[r²SCAN+SOC] AsGa2Sb (space group Pmn21, no. 31), point defect Sn_Ga (next to 1 As and 3 Sb), 1 in every 16 substituted (remark: doubtful: it includes the strain energy of another functional's geometry): energy of substitution = 1.38 eV
[r²SCAN] orthorhombic PtSi (space group Pnma), Bi substituting for Pt, 1 in 16: energy of substitution = 5.39 eV
[MS0] Mg2NbO6Sc (space group R3, no. 146), point defect S_O (site 1 of 2), 1 in every 24 substituted (remark: doubtful: it includes the strain energy of another functional's geometry): energy of substitution = 4.65 eV
[HSE06] NbPt9Zn2 (space group P4/mmm, no. 123), point defect Li_Zn, 1 in every 4 substituted: energy of substitution = 0.16 eV
[r²SCAN+D3(BJ)] wurtzite CdS, point defect Lu_Cd, 1 in every 18 substituted (remark: doubtful): energy of substitution = -1.71 eV
[HSE06] Hf3N8Sc4Ta (space group R-3m, no. 166), point defect O_N (next to 3 Hf and 3 Sc), 1 in every 16 substituted: energy of substitution = -1.36 eV
[PBEsol] Al2InN6Sc3 (space group Pm, no. 6), point defect Ti_Sc (site 2 of 3), 1 in every 6 substituted: energy of substitution = 0.99 eV
[r²SCAN-L] IrNaO6Pb2 (space group R3, no. 146), substitutional vanadium impurity at the Pb site (site 1 of 2), 1 in every 6 substituted (remark: doubtful: it includes the strain energy of another functional's geometry): energy of substitution = -3.86 eV